Computed values

ZnSe/Mg$_{0.5}$Zn$_{0.5}$Se heterojunction, coherently strained to (001)-oriented Zn$_{0.75}$Mg$_{0.25}$Se by HSE06+SOC => conduction band offset E$_{c}$(Mg0.5Zn0.5Se) − E$_{c}$(ZnSe) 0.205 eV, valence band offset E$_{v}$(ZnSe) − E$_{v}$(Mg0.5Zn0.5Se) 0.427 eV, calculated band gap of ZnSe 2.24 eV, calculated band gap of Mg0.5Zn0.5Se 2.87 eV
GaAs/Cd$_{0.3125}$Zn$_{0.6875}$S heterojunction, coherently strained to (110)-oriented GaAs by HSE06+SOC (remark: this method failed a lab check: barrier for electrons) => conduction band offset E$_{c}$(Cd0.3125Zn0.6875S) − E$_{c}$(GaAs) -0.186 eV
Ge$_{0.40625}$Si$_{0.59375}$/Ge$_{0.9375}$Si$_{0.0625}$ heterojunction, coherently strained to (001)-oriented Ge by HSE06+SOC => conduction band offset E$_{c}$(Ge0.9375Si0.0625) − E$_{c}$(Ge0.40625Si0.59375) 0.435 eV, valence band offset E$_{v}$(Ge0.40625Si0.59375) − E$_{v}$(Ge0.9375Si0.0625) -0.289 eV, calculated band gap of Ge0.40625Si0.59375 0.614 eV, calculated band gap of Ge0.9375Si0.0625 0.760 eV
Ga$_{0.9375}$Al$_{0.0625}$Sb/Al$_{0.5}$In$_{0.5}$Sb heterojunction, coherently strained to (001)-oriented In$_{0.375}$Al$_{0.625}$Sb by HSE06+SOC => conduction band offset E$_{c}$(Al0.5In0.5Sb) − E$_{c}$(Ga0.9375Al0.0625Sb) 0.502 eV, valence band offset E$_{v}$(Ga0.9375Al0.0625Sb) − E$_{v}$(Al0.5In0.5Sb) 0.311 eV, calculated band gap of Ga0.9375Al0.0625Sb 0.216 eV, calculated band gap of Al0.5In0.5Sb 1.03 eV